Simulation summary

r²SCAN predicts that ZrSe2O6 (space group P-3m1, no. 164) has a directional harmonic mean hole mass ⟨1/mh*⟩⁻¹ of 1.949 m_e.

PBEsol predicts that Ga4PAsSb2 (space group I-42m, no. 121) (remark: doubtful: the gap is so narrow that the bands may be inverted) has a directional harmonic mean hole mass ⟨1/mh*⟩⁻¹ of 0.050 m_e.